Computed values

compound & symmetry & system & functional & remark & result & observed \\
\hline
wurtzite silicon carbide & - & -1.5% uniaxial strain along [11-20] & GW (G₀W₀@PBE) & - & calculated bandgap 2.97 eV & unstrained SiC (2H, P63mc): band gap = 3.3 eV (indirect) \\
W5Re12Fe12 & I-43m & - & DFT-PBE & - & formation enthalpy 0.11 eV per atom & - \\
cubic LaIn3 & Pm-3m & - & PET-OMat-S (machine-learned potential) & - & formation enthalpy -0.51 eV per atom & formation enthalpy = -209 kJ/mol (AuCu3 type, 298 K, calorimetry) \\
B2 MnNi & - & - & DFT-PBE & not the ground state & formation enthalpy -0.04 eV per atom & - \\
monoclinic PtSSe & Cm & P3m1 order & PBE+D3(BJ) & - & V/N 18.4 Å^3/atom & - \\
trigonal NbSnS4 & P-3m1 & - & PBE+D3(BJ) & - & minimum optical phonon frequency ω_min at the Γ point (imaginary modes negative) 35.01 cm^-1 & - \\
rhombohedral Ti2Ni2AlP & R3m & - & PET-OMat-S+D3(BJ) (machine-learned potential) & - & shear modulus (VRH average) 85.81 GPa; Young's modulus E in the Hill approximation 215.9 GPa; C11 260.0 GPa; C12 95.97 GPa; C13 88.70 GPa; C33 273.0 GPa & - \\
monoclinic ordered Sn0.25Si0.25Ge0.5 & Pm & -0.75% biaxial strain in the (100) plane & GFN1-xTB (tight binding) & - & V/N 25.2 Å^3/atom & - \\
monoclinic ordered Li2Si0.5Ge0.5O3 & Cm & +1.2% uniaxial strain along [001] & DFT-PBEsol & - & unit-cell edge length a 5.407 Å; lattice parameter b 9.477 Å; c 4.816 Å; D_calc 3.021 g/cm³; mean NN distance 1.757 Å; shortest Si nearest-neighbour distance 1.609 Å & - \\
trigonal Cd2AsCl & P3m1 & -2% uniaxial strain along [0001] & DFT-PBEsol & - & minimum optical phonon frequency ω_min at the Γ point (imaginary modes negative) 28.55 cm^-1 & - \\
monoclinic ZrSn2PtSe8 & C2/m & on the lattice of ZrSn2PtS8 & HSEsol & - & calculated Eg (direct) 0.312 eV & - \\
monoclinic AlB5N3P3 & Cm & -2.4% biaxial strain in the (001) plane, other dimensions held & PBE+D3(BJ) & - & strain energy per atom 12.87 meV per atom; mean in-plane stress (negative in compression) -7.403 GPa & - \\
hexagonal Ni3Cu & P-6m2 & - & DFT-r2SCAN & doubtful: it includes the strain energy of another functional's geometry & formation enthalpy 0.05 eV per atom & - \\
hexagonal MoPdGe & P-62m & +1.5% biaxial strain in the (10-10) plane & DFT-PBE & - & c 3.992 Å; D_calc 9.711 g/cm³; mean NN distance 2.510 Å; shortest Ge nearest-neighbour distance 2.409 Å; maximum first-shell bond length around germanium 2.683 Å; out-of-plane strain normal to (10-10) -1.576 % & - \\
rhombohedral HTaO3 & R-3 & - & DFT-PBE & - & D_calc 6.179 g/cm³; mean NN distance 1.638 Å; unit-cell edge length a 4.979 Å; c 17.27 Å; average distance from the H site to its 6 nearest neighbors 2.053 Å & - \\
rhombohedral H2ZrMoO6 & R-3 & - & HSE06@PBE & - & calculated Eg (direct) 3.588 eV & - \\
hexagonal InScSe3 & P63/mmc & - & DFT-PBE & - & minimum optical phonon frequency ω_min at the Γ point (imaginary modes negative) 30.96 cm^-1 & - \\
rhombohedral ordered Ga0.6Al0.4Sb & R3m & +3% uniaxial strain along [1-100] & MACE-MPA-0 (machine-learned potential) & - & strain energy per atom 5.686 meV per atom; σ (uniaxial, tension positive) 2.048 GPa & - \\
ordered WS1.5Se0.5 & - & ultrathin sheet, -2% biaxial strain in its plane & DFT-HSE06 & - & calculated bandgap 2.38 eV & - \\
Fe2PtPdNi4 & Pmmm & -2% biaxial strain in the (001) plane & EAM (force field) & - & strain energy per atom 4.665 meV per atom; mean in-plane stress (negative in compression) -3.320 GPa & - \\
trigonal ordered In0.5Al0.5N & P3m1 & -0.5% biaxial strain in the (0001) plane & DFT-PBEsol & doubtful & static dielectric constant ε0 10.8 & - \\
tetragonal KNa2AuO2 & I4mm & - & PBEsol+D4 & - & average electron effective mass 0.98 mₑ & - \\
orthorhombic PdPtNi2 & Cmmm & on the lattice of FePtNi2 & DFT-PBEsol & - & DOS within ~0.2 eV of EF 1.537 states/eV per atom; average vF 2.664 10⁵ m/s; spin polarization near the Fermi level -53.05 %; maximum local spin moment 0.650 Bohr magnetons; orientationally averaged unscreened plasma frequency 6.717 eV; (ρλ)_avg over directions 4.747 10⁻¹⁶ Ω m² & - \\
monoclinic Nb4SiCN2 & C2/m & - & DFT (LDA) & - & V/N 13.0 Å^3/atom & - \\